DFT results

- cubic AlIn$_{3}$As$_{4}$ [P$\bar{4}$3m], chromium substitutional on indium, chemically ordered alloy: DD-RSH-CAM nearest-neighbour Cr–As distance, charge state 0 2.50 Å, off-center displacement of Cr (charge state 0) 0.12 Å, nearest-neighbour Cr–As distance, charge state -1 2.55 Å, off-center displacement of Cr (charge state -1) 0.01 Å
- zinc-blende AlAs [F-43m], interstitial Cr: DFT-r2SCAN nearest-neighbour Cr–As distance, charge state +2 2.48 Å, nearest-neighbour Cr–As distance, charge state +1 2.53 Å